Calculated properties

With r2SCAN, we obtain for platinum on the palladium site (next to 10 Cu and 2 Pd) in Pd5Cu7 [#12] (10% Pt substitution) a D(E) averaged from about 0.4 eV below to about 0.4 eV above E_F of 0.479 states/eV per atom.